According to r2SCAN+SOC, NaBaTi₂O₆ (P4/mmm, no. 123) has a computed band gap of 0.00 eV. According to r2SCAN meta-GGA, Mg₂Sn₂Se₃Te (Cm, no. 8) has a computed band gap of 0.60 eV. According to r2SCAN meta-GGA, NaLiSnF₆ (P312, no. 149) has a density of 4.025 g/cm³, a mean distance to the nearest neighbour of 2.017 Å, a lattice constant a of 5.176 Å, a lattice constant c of 4.670 Å and a mean distance from the Sn site to its 6 nearest neighbours of 1.980 Å. At the optB88-vdW level, K3AgO2 (Ibam) shows a computed band gap of 1.79 eV. According to DFT (PBEsol), BaIrNiCu (R3m) (+1.6% biaxial strain in the (0001) plane) has a density of states within about 0.2 eV of the Fermi level of 0.792 states/eV per atom, a mean Fermi velocity of 2.149 10⁵ m/s, an energy relative to the unstrained cell of 9.626 meV/atom and a mean in-plane stress, positive in tension of 4.603 GPa. At the HISS+SOC level, BeZnGe₂N₄ (I-4, no. 82) (under an applied pressure of 4.5 GPa) shows a computed smallest direct gap of 4.866 eV. At the EAM (force field) level, MoPt₂Al (P4/mmm, no. 123) shows a lowest optical phonon at the zone centre (negative if imaginary) of 66.40 cm⁻¹. According to DFT (PBEsol), SrCd₂O₃ (P-3m1, no. 164) has a volume of 14.1 Å³/atom. At the SevenNet-0 (machine-learned potential) level, YScCu₂Ga₂ (P-3m1, no. 164) shows an elastic constant C44 of 24.86 GPa, a Poisson's ratio (Hill average) of 0.345, a longitudinal speed of sound in a polycrystal of 4.370 km/s, a transverse speed of sound in a polycrystal of 2.128 km/s and an elastic Debye temperature of 272.4 K. According to SevenNet-l3i5 (machine-learned potential), CrGe₂ (P6₂22, no. 180) has a shear modulus (Hill average) of 48.23 GPa, a Young's modulus (Hill average) of 128.8 GPa, an elastic constant C11 of 175.1 GPa, an elastic constant C12 of 91.37 GPa, an elastic constant C13 of 102.9 GPa and an elastic constant C33 of 248.3 GPa. According to HSE06 hybrid DFT, TaWB (Cmcm) has a volume of 12.8 Å³/atom. According to HSE06 hybrid DFT, Mg₂Cd₄SeTe₅ (P3m1, no. 156) has a volume of 33.6 Å³/atom.